First-principles data

Formula & Space group & System & Functional & Result \\
\hline
YZr5Zn6 & Immm, #71 & neutral Zr vacancy (site 1 of 3), periodic cell with 24 atoms & r2SCAN+SOC & density of states within about 0.4 eV of the Fermi energy 0.756 states/eV per atom \\
ordered Hf0.625Zr0.375C & P3m1, #156 & - & HSE06 hybrid DFT & density of states within about 0.4 eV of the Fermi energy 0.156 states/eV per atom \\
CoPtNi3Al5 & P4mm & - & r2SCAN meta-GGA & density of states within about 0.4 eV of the Fermi energy 0.440 states/eV per atom \\
FeCo4 & P-6m2, #187 & Pd-for-Co substitution (site 1 of 5), doped with 4.17% palladium & optPBE-vdW & density of states within about 0.4 eV of the Fermi energy 1.311 states/eV per atom; spin polarization ratio near the Fermi energy -22.73 %; total magnetization of the cell 48.51 μB; maximum site-projected spin moment 2.183 μB \\